{"formula": "LaTaO4", "sg": "P-4m2", "case": "on the lattice of YTaO4", "xc": "SevenNet-0 (machine-learned potential)", "remark": "doubtful", "lowest ω_opt(Γ) (< 0 if imaginary) [1/cm]": -76.11}
{"formula": "tetragonal ZnBi2O6", "sg": "P42/mnm, No. 136", "xc": "SevenNet-l3i5 (machine-learned potential)", "lowest ω_opt(Γ) (< 0 if imaginary) [1/cm]": 56.51}
{"formula": "hexagonal HfN", "sg": "P63/mmc, No. 194", "xc": "DFT (r2SCAN)", "lowest ω_opt(Γ) (< 0 if imaginary) [1/cm]": 141.2}
{"formula": "Mg2ZnO3", "sg": "P-3m1", "case": "-1% biaxial strain in the (0001) plane", "xc": "DFT (PBEsol)", "lowest ω_opt(Γ) (< 0 if imaginary) [1/cm]": 105.7, "orientationally averaged electronic relative permittivity εr,∞": 3.515, "n∞ (orientational average)": 1.875, "birefringence Δn (ne − no)": 0.008}
{"formula": "CoFeN2", "sg": "P-4m2", "xc": "DFT (PBEsol)", "lowest ω_opt(Γ) (< 0 if imaginary) [1/cm]": 125.9}
{"formula": "CoNi2Pd", "sg": "P3m1", "xc": "EAM (force field)", "lowest ω_opt(Γ) (< 0 if imaginary) [1/cm]": 70.30}
{"formula": "tetragonal NaBiF2I2", "sg": "P4mm, No. 99", "xc": "SevenNet-l3i5 (machine-learned potential)", "remark": "doubtful: it relaxed to a cell whose proportions differ from the given one's by over 8%", "lowest ω_opt(Γ) (< 0 if imaginary) [1/cm]": -46.20}
{"formula": "InGaN2", "sg": "P3m1", "case": "-1% biaxial strain in the (0001) plane", "xc": "GFN1-xTB (tight binding)", "lowest ω_opt(Γ) (< 0 if imaginary) [1/cm]": 78.87}
{"formula": "orthorhombic MgSiN2", "sg": "Pna21", "case": "-1.2% uniaxial strain along [010]", "xc": "PET-OMat-S (machine-learned potential)", "lowest ω_opt(Γ) (< 0 if imaginary) [1/cm]": 208.9}
{"formula": "ZrHfO4", "sg": "P-4m2", "case": "-1% biaxial strain in the (001) plane", "xc": "PET-OMat-S (machine-learned potential)", "lowest ω_opt(Γ) (< 0 if imaginary) [1/cm]": 87.98}
{"formula": "MgGeN2", "sg": "P3m1", "case": "+2% biaxial strain in the (0001) plane", "xc": "RPBE", "lowest ω_opt(Γ) (< 0 if imaginary) [1/cm]": 161.7}
{"formula": "cubic PbTiO3", "case": "at 4 GPa", "xc": "DFT (PBE)", "lowest ω_opt(Γ) (< 0 if imaginary) [1/cm]": -160.0}
{"formula": "tetragonal MgPbO2", "sg": "P4/nmm, No. 129", "case": "+1.6% uniaxial strain along [001], other dimensions held", "xc": "DFT (PBEsol)", "lowest ω_opt(Γ) (< 0 if imaginary) [1/cm]": -93.93, "orientationally averaged electronic relative permittivity εr,∞": 4.378}
{"formula": "rhombohedral GaAl3S6", "sg": "R3, No. 146", "case": "+1.6% biaxial strain in the (0001) plane, other dimensions held", "xc": "DFT (PBE)", "lowest ω_opt(Γ) (< 0 if imaginary) [1/cm]": 103.1, "orientationally averaged electronic relative permittivity εr,∞": 8.163, "n∞ (orientational average)": 2.857}
{"formula": "monoclinic Sc2GeSnO7", "sg": "Cm, No. 8", "xc": "DFT (PBE)", "lowest ω_opt(Γ) (< 0 if imaginary) [1/cm]": 29.59}
{"formula": "monoclinic Sn2Bi2Te5", "sg": "Cm, No. 8", "xc": "PET-MAD-S 1.6 (machine-learned potential)", "lowest ω_opt(Γ) (< 0 if imaginary) [1/cm]": 10.88}
{"formula": "monoclinic In2Ga2SbAs3", "sg": "Pm, No. 6", "xc": "MACE-MPA-0+D3(BJ) (machine-learned potential)", "lowest ω_opt(Γ) (< 0 if imaginary) [1/cm]": 48.50}
{"formula": "S", "sg": "P3221", "xc": "PBE+D3(BJ)", "lowest ω_opt(Γ) (< 0 if imaginary) [1/cm]": 126.6}
{"formula": "Pt2Mo-type VNi2", "sg": "Immm", "case": "+2% uniaxial strain along [100], other dimensions held", "xc": "DFT (r2SCAN)", "lowest ω_opt(Γ) (< 0 if imaginary) [1/cm]": 184.5}
{"formula": "Li2ZnOSe", "sg": "P4/mmm", "case": "+2.4% uniaxial strain along [100]", "xc": "DFT (PBE)", "lowest ω_opt(Γ) (< 0 if imaginary) [1/cm]": -53.60}
{"formula": "ScBN2", "sg": "R3m", "case": "on the lattice of InBN2", "xc": "DFT (PBE)", "lowest ω_opt(Γ) (< 0 if imaginary) [1/cm]": -119.9}
{"formula": "rhombohedral PbCdS2", "sg": "R-3m, No. 166", "xc": "DFT (LDA)", "lowest ω_opt(Γ) (< 0 if imaginary) [1/cm]": 75.57}
{"formula": "orthorhombic MgGa2GeN4", "sg": "Pmm2, No. 25", "case": "-1% biaxial strain in the (001) plane", "xc": "DFT (PBEsol)", "lowest ω_opt(Γ) (< 0 if imaginary) [1/cm]": 133.9}
{"formula": "tetragonal NaCuMgTe2", "sg": "P-4m2, No. 115", "xc": "DFT (PBEsol)", "lowest ω_opt(Γ) (< 0 if imaginary) [1/cm]": 42.79}